Calculated properties

At the transition-state theory on r2SCAN+rVV10 level, the reaction Mo(CO)6 → Mo(CO)5* + CO* at a full inhibitor layer of (dimethylamino)dimethyl(octyl)silane (bound by SiMe2(nOct)(NMe2) → SiC11H26N* + CH3*; 1.3 per nm²), less one molecule per cell, on bare W(110) (1.48 nm² cell, gas at 10 Pa) (remark: not checked against measurements; an upper limit; with estimated vibrations) shows a log10(net TOF / s⁻¹) at 150 °C, without competing reactions of 4.2, a log10(net TOF / s⁻¹) at 250 °C, without competing reactions of 4.2 and a log10(net TOF / s⁻¹) at 350 °C, without competing reactions of 4.1. According to r2SCAN+rVV10, Hf(NO3)4 adsorbed on a full inhibitor layer of acetic acid (bound by AcOH + OH* → C2H3O2* + H2O; 6.7 per nm²) on amorphous HfO2 with 6.7 OH/nm² (cell footprint 1.19 nm²) (remark: one patch of a glass that a learned potential made) has a closest Hf···O contact, Hf of the molecule to O of an inhibitor of 2.11 Å, a z-position of the precursor Hf relative to the top heavy atom of the undisturbed layer of 1.2 Å and a total Bader charge of the adsorbed molecule of -0.16 e. At the transition-state theory on rev-vdW-DF2//r2SCAN+rVV10 level, the reaction [C6H5S]* + Mo(CO)6 → [C6H5S]Mo(CO)5* + CO at a full inhibitor layer of benzenethiol (bound by PhSH → C6H5S* + ½ H2; 2.8 per nm²), less one molecule per cell, on bare TiN(100) surface (1.78 nm² surface unit cell, gas-phase pressure of 10 Pa) (remark: not checked against measurements; its electronic state is in doubt; with estimated vibrations) shows an activation energy for reaction out of the adsorbed state from the Arrhenius equation at 250 °C of 1.37 eV and a log10 k_fwd (k_fwd in s⁻¹, adsorbed reactant) at 250 °C of -0.2. According to transition-state theory on optB88-vdW//r2SCAN+rVV10, dicobalt hexacarbonyl tert-butylacetylene adsorbed on a full inhibitor layer of (dimethylamino)trimethylsilane (bound by SiMe3(NMe2) → SiC5H14N* + ½ H2; 1.9 per nm²) on bare Ru(0001) slab (1.57 nm² surface unit cell, gas-phase pressure of 10 Pa) (remark: not checked against measurements; it binds more strongly between the inhibitors; with estimated vibrations) has a log10 of the equilibrium fractional coverage by the intact molecule at 250 °C, ignoring reactions of -8.0. At the transition-state theory on ωB97M-V//r2SCAN+rVV10 level, tris(methylcyclopentadienyl)yttrium adsorbed on amorphous SiO2 with 4.1 OH/nm² (cell footprint 1.45 nm²) (remark: not checked against measurements; one patch of a glass that a learned potential made; the slab has a lower form) shows a molecular desorption activation energy from the local Arrhenius slope at 250 °C of 1.41 eV, a log10 of the molecular desorption rate constant in s⁻¹ at 150 °C of 2.6, a log10 of the molecular desorption rate constant in s⁻¹ at 250 °C of 5.8, a log10 of the molecular desorption rate constant in s⁻¹ at 350 °C of 8.0 and a log10 of the molecular desorption rate constant in s⁻¹ at 450 °C of 9.6. According to r2SCAN+rVV10, H2O adsorbed on a full inhibitor layer of (dimethylamino)dimethyl(octyl)silane (bound by SiMe2(nOct)(NMe2) → SiC12H28N* + ½ H2; 1.3 per nm²) on bare Cu(111) slab (cell footprint 1.48 nm²) has a change in the cell's dipole moment on adsorption (positive if its positive end points outward) of -0.14 e Å, a work-function shift on adsorption of 0.17 eV, a zero-point energy correction to the adsorption energy of 0.04 eV and a harmonic ΔS of adsorption at 250 °C and 1 bar of -112 J/(mol K). At the HSE06-D3(BJ)//r2SCAN+rVV10 level, the reaction Si-H* + Ru(dmbd)(CO)3 → Si-Ru(CO)3(dmbd·H)* (Ru(dmbd)(CO)3 = tricarbonyl(2,3-dimethylbutadiene)ruthenium) on Si(100)(2×1) saturated with one OH/H pair per dimer (all OH on one side of the row) (cell footprint 1.18 nm²) (remark: not checked against measurements) shows an adsorbed-product state energy with respect to the isolated reactants of -0.60 eV. At the transition-state theory on r2SCAN+rVV10 level, the reaction MoO2Cl2 → MoO2Cl* + Cl* at a full inhibitor layer of acetylacetone (enol) (bound by Hacac + OH* → C5H7O2* + H2O; 2.8 per nm²) on w-CoO(0001) with a bridging OH density of 5.7 × 10¹⁴ cm⁻² (Co native oxide model) (1.40 nm² surface unit cell, gas-phase pressure of 10 Pa) (remark: not checked against measurements; a lower path may exist; from a constrained structure, not a true saddle; its electronic state is in doubt; the product can fall back, so it assumes a further step that takes 1 s; the top may be a constrained point on the way into the layer; with estimated vibrations) shows a log10(net TOF / s⁻¹) at 400 °C, without competing reactions of -1.4 and a log10(net TOF / s⁻¹) at 550 °C, without competing reactions of -0.9. According to transition-state theory on r2SCAN+rVV10, the reaction [C4H9S]* + HfCl4 → Cl* + [C4H9S]HfCl3 at a full inhibitor layer of butanethiol (bound by BuSH → C4H9S* + ½ H2; 5.0 per nm²) on Mo(110) with a (2×1) overlayer of 0.5 ML O in threefold hollow sites (1.82 nm² surface unit cell, gas-phase pressure of 10 Pa) (remark: not checked against measurements; from a constrained structure, not a true saddle; the products lie above the transition state; the top may be a constrained point on the way into the layer; with estimated vibrations) has a log10(net TOF / s⁻¹) at 150 °C, without competing reactions of -9.9, a log10(net TOF / s⁻¹) at 250 °C, without competing reactions of -8.0 and a log10(net TOF / s⁻¹) at 350 °C, without competing reactions of -6.7. According to transition-state theory on ωB97M-V//r2SCAN+rVV10, the reaction O-H* + MoO2(acac)2 → O-MoO2(acac)* + Hacac (MoO2(acac)2 = bis(acetylacetonato)dioxomolybdenum) at a full inhibitor layer of acetic acid (bound by AcOH + OH* → C2H3O2* + H2O; 5.4 per nm²) on amorphous Al2O3 with 7.2 OH/nm² (1.11 nm² surface unit cell, gas-phase pressure of 10 Pa) (remark: not checked against measurements; crowded by its periodic images; one patch of a glass that a learned potential made; the inhibitors move aside, over an unknown barrier; the reference layer relaxed to a lower form; the slab has a lower form; with estimated vibrations) has an activation energy for reaction out of the adsorbed state from the Arrhenius equation at 250 °C of 2.71 eV and a log10 k_fwd (k_fwd in s⁻¹, adsorbed reactant) at 250 °C of -16.0.